Computed values

Compound	Space group	Case	Functional	Formation energy from the elements [eV per atom]	observed
monoclinic TlLu2SCl5	P2/c	ISPIN = 1	PBE	-1.97	-
tetragonal LiFe2Ga	I4/mmm	-	r²SCAN	-0.01	-
rhombohedral CsNiF3	R-3m	-	r²SCAN	-2.59	-
tetragonal Li8LaSi4	I4/mmm	-	PBE	-0.22	-
trirutile LiNbWO6	-	-	HSE06	-2.41	-
Hg2NiWO6	P312	-	r2SCAN+U	-1.06	-
monoclinic BaZn(BF4)F3	P21/m	-	r2SCAN+rVV10	-3.34	-
tetragonal TaVOs	I4mm	-	r²SCAN	-0.36	-
tetragonal CuAlSiTe4	I-4	-	r2SCAN+rVV10	-0.26	-
orthorhombic Cd(OH)2	Cmc21	-	r2SCAN+D4	-1.16	Cd(OH)2 (P-3m1): formation enthalpy -560.7 kJ/mol (298.15 K, precipitated)
orthorhombic LuVF6	Imma	-	r2SCAN+U	-3.74	-
rhombohedral SiC	R-3m	-	PBE	-0.07	SiC (β, cubic, F-43m): formation enthalpy -65.3 kJ/mol (298 K)